Calculated properties

## hexagonal Hf-Zr-Fe-Sn compound Hf3Zr3FeSn2 (P-62m)
LDA results
remark: doubtful: it includes the strain energy of another functional's geometry
E_mix (ref. Zr6FeSn2 and Hf6FeSn2, both P-62m): 31.05 meV/atom